DFT results

| crystal | symmetry | system | method | remark | surface energy per unit area [J/m²] |
|---|---|---|---|---|---|
| intermetallic Na2Zn | I4/mcm | (101) surface, thickness t = 9.0 Å | r2SCAN | doubtful: it includes the strain energy of another functional's geometry | 0.29 |
| LuIn3 | Pm-3m | (111) surface, 10.4 Å film | PET-MAD-S 1.6 (machine-learned potential) | - | 0.80 |
| intermetallic Li4Mg2AuGa | R3m | (11-20) surface, thickness t = 11.5 Å | WC | doubtful: it includes the strain energy of another functional's geometry | 0.93 |
| alpha2-Ti3Al | - | (0001) surface, thickness t = 9.2 Å | MACE-MPA-0 (machine-learned potential) | - | 1.74 |